Simulation summary

With r2SCAN, we obtain for ordered BeTe₀.₇₅Se₀.₂₅ in #115 a maximum thickness-shear electromechanical coupling coefficient k² of 1.8 %, a largest thin-film piezoelectric coefficient e_31,f of 0.27 C m⁻² and a highest piezoelectric harvester figure of merit of 1.0 GPa. Calculations on Sr₂(CN₂)F₂ in #164 with r2SCAN yield a formation energy of -2.37 eV atom⁻¹. Calculations on Ba4As2O in I4mm with r2SCAN+rVV10 and r2SCAN yield a frequency of the most intense IR-active phonon of 259 cm^-1, an absolute infrared intensity of the most intense band of 1346 km/mol, a total IR intensity of 3477 km/mol and a wavenumber of the highest-lying longitudinal polar phonon of 302 cm^-1. With r2SCAN+U, we obtain for the calcium vanadium fluoride CaVF₄ in #109 a vibrational contribution to the free energy at 50 K of 49 meV/atom, a vibrational contribution to the free energy at 100 K of 47 meV/atom, a vibrational contribution to the free energy at 200 K of 35 meV/atom, a vibrational contribution to the free energy at 298 K of 14 meV/atom, a vibrational contribution to the free energy at 600 K of -90 meV/atom and a vibrational contribution to the free energy at 1000 K of -285 meV/atom. Calculations on BaBAsS₄ in #62 with r2SCAN+rVV10 (remark: without LO-TO splitting) yield a highest phonon wavenumber at q = 0 (without LO–TO splitting) of 953 cm^-1. Calculations on the calcium oxide CaO₂ in #15 (300 K) with r2SCAN yield a cubic anharmonic force as a percentage of the harmonic force at classical thermal displacements of 23, a percentage of the inverse lifetime of heat-carrying phonons due to four-phonon collisions of 11 and a percentage contribution of tunneling to thermal conductivity of 2. With r2SCAN+U, we obtain for the cobalt manganese aluminum oxide CoMnAlO₄ in #91 (300 K) a 50% thermal conductivity accumulation frequency of 84 cm^-1 and a 90% thermal conductivity accumulation frequency of 147 cm^-1. With HSE06, we obtain for Rb2MgH4 in Pnma an electronic contribution to the dielectric constant of 2.67, a refr. index of 1.63, an optical birefringence of 0.011, a sub-gap reflectivity R of 0.058 and an α_el of 12.2 Å³ per formula unit.